Compound, Case, Theory, Remark, NQCC C_Q for ²H [MHz], Asymmetry ηQ of the quadrupole coupling tensor
amorphous InGaZnO_x (In/Ga/Zn molar ratio 5/1/6), "H atom (of a hydroxyl; nearest O at 1.040 and 1.45 Å; its O has Zn at 1.96 Å (which has 4 O), Zn at 2.03 Å (5 O), In at 2.25 Å (5 O)) at an O vacancy holding two H (charge +2; as one H on metal and a hydroxyl; the missing O was bonded to 1 In and 3 Zn; nearest metals Zn at 1.8 Å, In at 2.0 Å, Zn at 2.4 Å, Zn at 2.4 Å and In at 3.6 Å)", LAK on r²SCAN geometries, "such values missed their lab check, which had only other elements; a learned potential made the glass; includes a lasting rearrangement of the glass", 0.106, 0.08
amorphous In-Zn-O with In:Zn = 1:1, "H atom (neighbours In at 1.83 Å (which has 4 O), In at 1.98 Å (5 O); nearest O at 2.44 and 2.54 Å) at an O vacancy holding two H (charge 0; as two H on metals; the missing O was bonded to 4 In; nearest metals In at 2.1 Å, In at 2.1 Å, In at 2.3 Å, In at 2.5 Å and In at 3.5 Å)", HSE06 on r²SCAN geometries, "such values missed their lab check, which had only other elements; a learned potential made the glass; includes a lasting rearrangement of the glass", 0.067, 0.13
amorphous In-Zn-O with In:Zn = 1:5, "H atom (of a hydroxyl; nearest O at 1.008 and 1.61 Å; its O has Zn at 2.00 Å (which has 3 O), Zn at 2.03 Å (4 O), Zn at 2.08 Å (5 O)) at interstitial H (charge -1; as a hydroxyl; nearest metals Zn at 2.3 Å, Zn at 2.3 Å, Zn at 2.6 Å, Zn at 2.7 Å and Zn at 2.9 Å)", LAK on r²SCAN geometries, "such values missed their lab check, which had only other elements; a learned potential made the glass; it may ionize in a larger cell; metals trap two of the electrons, and in HSE06 such forms are almost never as stable as charge +1", 0.176, 0.09
amorphous InGaZnO_x (In/Ga/Zn molar ratio 1/3/2), "H atom (of a hydroxyl; nearest O at 0.991 and 1.69 Å; its O has Ga at 1.90 Å (which has 4 O), Ga at 1.96 Å (4 O)) at interstitial H (charge -1; as a hydroxyl; nearest metals Ga at 2.4 Å, Ga at 2.5 Å, Ga at 2.5 Å, Ga at 2.7 Å and In at 3.3 Å)", HSE06 on r²SCAN geometries, "such values missed their lab check, which had only other elements; a learned potential made the glass; it may ionize in a larger cell; metals trap two of the electrons, and in HSE06 such forms are almost never as stable as charge +1", 0.213, 0.10
amorphous InGaZnO_x (In/Ga/Zn molar ratio 4/1/1), "H atom (neighbours Zn at 1.77 Å (which has 4 O), In at 1.81 Å (5 O); nearest O at 2.45 and 2.52 Å) at interstitial H (charge -1; as H on metal; nearest metals Zn at 1.8 Å, In at 1.8 Å, In at 2.8 Å, Ga at 2.9 Å and In at 3.0 Å)", r2SCAN, "such values missed their lab check, which had only other elements; a learned potential made the glass; usually not the lowest form at this charge", 0.077, 0.03
low-density amorphous InGaZnO4 (5.24 g/cm³), "H atom (neighbours Ga at 1.63 Å (which has 3 O), Zn at 1.84 Å (4 O); nearest O at 2.48 and 2.50 Å) at an O vacancy holding one H (charge -1; as H on metal; the missing O was bonded to 1 In, 1 Ga and 1 Zn; nearest metals In at 1.5 Å, Ga at 1.7 Å, Zn at 1.9 Å, Zn at 3.4 Å and Zn at 3.4 Å)", LAK on r²SCAN geometries, "such values missed their lab check, which had only other elements; a learned potential made the glass; metals trap two of the electrons, and in HSE06 such forms are almost never as stable as charge +1", 0.049, 0.50
amorphous InGaZnO_x (In/Ga/Zn molar ratio 1/4/1), "H atom (of a hydroxyl; nearest O at 0.994 and 1.58 Å; its O has Ga at 1.86 Å (which has 4 O), Zn at 1.93 Å (4 O)) at interstitial H (charge -1; as a hydroxyl; nearest metals Ga at 2.4 Å, Zn at 2.6 Å, In at 2.8 Å, In at 2.9 Å and Ga at 3.2 Å)", HSE06 on r²SCAN geometries, "such values missed their lab check, which had only other elements; a learned potential made the glass; metals trap two of the electrons, and in HSE06 such forms are almost never as stable as charge +1", 0.200, 0.10
amorphous InGaZnO_x (In/Ga/Zn molar ratio 1/2/1), "H atom (neighbours Ga at 1.66 Å (which has 4 O), Ga at 1.75 Å (4 O); nearest O at 2.35 and 2.40 Å) at an O vacancy holding one H (charge -1; as H on metal; the missing O was bonded to 1 In, 2 Ga and 1 Zn; nearest metals Ga at 1.8 Å, In at 2.0 Å, In at 2.2 Å, Zn at 2.5 Å and In at 3.2 Å)", r2SCAN, "such values missed their lab check, which had only other elements; a learned potential made the glass; the structure isn't a minimum in HSE06; metals trap two of the electrons, and in HSE06 such forms are almost never as stable as charge +1", 0.089, 0.12
amorphous In-Ga-O with In:Ga = 1:1, "H atom (neighbours Ga at 1.60 Å (which has 3 O), In at 1.97 Å (5 O); nearest O at 2.50 and 2.67 Å) at an O vacancy holding two H (charge 0; as two H on metals; the missing O was bonded to 1 In and 2 Ga; nearest metals Ga at 1.8 Å, In at 2.1 Å, Ga at 2.9 Å, Ga at 3.0 Å and Ga at 3.3 Å)", HSE06 on r²SCAN geometries, "such values missed their lab check, which had only other elements; a learned potential made the glass; includes a lasting rearrangement of the glass", 0.081, 0.26
amorphous InGaZnO_x (In/Ga/Zn molar ratio 10/1/1), "H atom (of a hydroxyl; nearest O at 0.990 and 1.57 Å; its O has In at 2.08 Å (which has 5 O), In at 2.20 Å (6 O), In at 2.58 Å (7 O)) at interstitial H (charge -1; as a hydroxyl; nearest metals In at 2.6 Å, In at 2.7 Å, In at 2.7 Å, In at 2.8 Å and In at 2.9 Å)", LAK on r²SCAN geometries, "such values missed their lab check, which had only other elements; a learned potential made the glass; it may ionize in a larger cell; metals trap two of the electrons, and in HSE06 such forms are almost never as stable as charge +1", 0.204, 0.01
amorphous In-Zn-O with In:Zn = 5:1, "H atom (of a hydroxyl; nearest O at 0.971 and 2.20 Å; its O has Zn at 2.01 Å (which has 4 O), In at 2.12 Å (5 O)) at interstitial H (charge -1; as a hydroxyl; nearest metals Zn at 2.4 Å, Zn at 2.5 Å, In at 2.7 Å, In at 2.7 Å and In at 3.5 Å)", HSE06 on r²SCAN geometries, "such values missed their lab check, which had only other elements; a learned potential made the glass; it may ionize in a larger cell; metals trap two of the electrons, and in HSE06 such forms are almost never as stable as charge +1; includes a lasting rearrangement of the glass", 0.282, 0.03
amorphous InGaZnO_x (In/Ga/Zn molar ratio 1/1/2), "H atom (of a hydroxyl; nearest O at 0.986 and 1.75 Å; its O has Zn at 1.97 Å (which has 4 O), In at 2.13 Å (6 O)) at interstitial H (charge +1; as a hydroxyl; nearest metals Zn at 2.6 Å, In at 2.6 Å, In at 2.8 Å, Zn at 2.8 Å and Ga at 3.0 Å)", r2SCAN, "such values missed their lab check, which had only other elements; a learned potential made the glass", 0.226, 0.11
amorphous InGaZnO_x (In/Ga/Zn molar ratio 2/1/2), "H atom (of a hydroxyl; nearest O at 0.969 and 2.67 Å; its O has In at 2.16 Å (which has 6 O), In at 2.31 Å (6 O)) at interstitial H (charge +1; as a hydroxyl; nearest metals In at 2.6 Å, In at 2.7 Å, Zn at 2.7 Å, Zn at 2.8 Å and Zn at 3.0 Å)", HSE06 on r²SCAN geometries, "such values missed their lab check, which had only other elements; a learned potential made the glass", 0.300, 0.02
amorphous In-Ga-Zn oxide (In:Ga:Zn = 4:2:3), "H atom (neighbours In at 1.88 Å (which has 5 O), Ga at 1.97 Å (4 O), Ga at 2.06 Å (4 O); nearest O at 2.43 and 2.44 Å) at interstitial H (charge -1; as H on metal; nearest metals In at 1.9 Å, Ga at 2.0 Å, Ga at 2.1 Å, Ga at 2.8 Å and Zn at 3.4 Å)", LAK on r²SCAN geometries, "such values missed their lab check, which had only other elements; a learned potential made the glass; usually not the lowest form at this charge", -0.038, 0.48
amorphous InGaZnO_x (In/Ga/Zn molar ratio 5/1/3), "H atom (neighbours In at 1.96 Å (which has 5 O), In at 1.99 Å (5 O); nearest O at 2.81 and 2.82 Å) at an O vacancy holding two H (charge +2; as one H on metal and a hydroxyl; the missing O was bonded to 2 In and 1 Zn; nearest metals In at 2.0 Å, In at 2.1 Å, Zn at 2.3 Å, In at 3.2 Å and Zn at 3.3 Å)", r2SCAN, "such values missed their lab check, which had only other elements; a learned potential made the glass", 0.046, 0.26
amorphous In-Ga-Zn oxide (In:Ga:Zn = 1:3:6), "H atom (neighbours Ga at 1.63 Å (which has 3 O), Zn at 1.74 Å (3 O); nearest O at 2.73 and 2.82 Å) at an O vacancy holding one H (charge +1; as H on metal; the missing O was bonded to 1 Ga and 2 Zn; nearest metals Ga at 1.8 Å, Zn at 1.9 Å, Zn at 2.3 Å, Zn at 2.6 Å and Ga at 3.3 Å)", r2SCAN, "such values missed their lab check, which had only other elements; a learned potential made the glass", 0.077, 0.37